Computed values

| compound | case | theory | remark | solute binding energy at the most stable site relative to an interstitial site in bulk Si, negative if bound [eV] |
|---|---|---|---|---|
| interstitial As at the Σ7 (321)[-111] symmetric tilt grain boundary in diamond-cubic Si | charge state 0, one solute atom per 1.66 nm² | HSE | not checked against measurements | -3.47 |